Computed values

Formula	Case	Theory	Remark	Result
V-doped Si3Ge (P-4m2, 6.25% of Ge sites substituted, 7.5×10²⁰ cm⁻³)	non-SOC calculation, ordered alloy host at its undoped r2SCAN lattice constants, periodic neutral impurity array	LAK on r2SCAN geometries	not checked against measurements	energy of the electron valley a fraction 0.33 from Γ toward Z, referenced to the CBM, undoped host 0.156 eV
Si3Ge (P-4m2) with Tl on 3.12% of the Ge sites (3.8×10²⁰ cm⁻³)	ordered alloy, periodic array of neutral dopants, at the undoped r2SCAN lattice, no spin-orbit coupling	HSE06 on r2SCAN geometries	not checked against measurements	energy of the electron valley a fraction 0.33 from Γ toward Z, referenced to the CBM, undoped host 0.180 eV; doping-induced change in the energy of the electron valley at 0.33 along the Γ→Z line above the conduction band edge 0.009 eV